DFT results

| formula | symmetry | case | functional | remark | result |
|---|---|---|---|---|---|
| AlHf2N | P63/mmc | with the lattice vectors of Ti2AlN | DFT (PBEsol) | - | electrical resistivity at 300 K 13.9 micro-ohm cm |
| AlCaNaH6 | F-43m | - | LDA (VWN) | - | directionally averaged hole effective mass (harmonic mean) 0.491 m₀ |
| AgSbAsF12 | P1 | - | DFT (r2SCAN) | - | density of states within about 0.4 eV of the Fermi energy 0.201 states/eV per atom |
| InTi | Pmma | - | DFT (r2SCAN) | - | ρ_calc 7.063 g/cm³; mean distance to the closest neighbouring atom 2.899 Å; unit-cell parameter a 4.898 Å; b-axis lattice constant 3.017 Å; unit-cell edge length c 5.177 Å; ⟨dNN⟩ (In site, 12-fold coordination) 3.012 Å |
| Sn2Zn2LaBa | P-3m1 | - | DFT-LDA | - | ΔEf -0.61 eV/atom |
| PdFe4Cr | F-43m | - | DFT (PBEsol) | doubtful | net magnetization 1.00 μB per atom |
| Ruddlesden-Popper SnBa2O4 | - | -1.6% isotropic strain within the (001) plane | DD-RSH-CAM | - | calculated electronic band gap 5.89 eV |
| Re3S3Se2Te | P3m1 | - | r²SCAN+D3(BJ) | doubtful | ΔEf -0.21 eV/atom |
| Ta2NbAsP2 | Amm2 | - | mBEEF | - | density of states within about 0.2 eV of the Fermi energy 0.171 states/eV per atom |
| MgAgSr2 | Amm2 | - | DFT (PBEsol) | without LO-TO splitting | highest Γ-point phonon frequency 209 1/cm |
| AuIr4Lu | F-43m | - | MACE-MPA-0 (machine-learned potential) | - | polycrystalline longitudinal sound velocity 3.913 km s⁻¹; polycrystalline shear wave velocity 1.762 km s⁻¹; θD^el 230.2 K |
| SrPbAlNbO6 | F-43m | - | hybrid DFT (HSE06) | - | calculated electronic band gap 4.30 eV |
| AlNiFeTa | I-4m2 | - | MS-PBEl | - | net magnetization 0.50 μB per atom |
| AlMgLiO3 | Imm2 | - | HSE06+BSE | - | exciton binding energy (lowest direct state) 0.678 eV; optical gap (lowest bright exciton) 6.414 eV; refractive index at 589 nm including excitonic effects 1.774 |
| Mo2NbTaP4 | Pmm2 | - | r²SCAN+SOC | - | ΔEf -0.86 eV/atom |
| Zn2Ge2P2SbAs | P1 | - | MACE-MPA-0+D3(BJ) (machine-learned potential) | - | lowest optical phonon frequency at Γ (imaginary shown as negative) 67.44 1/cm |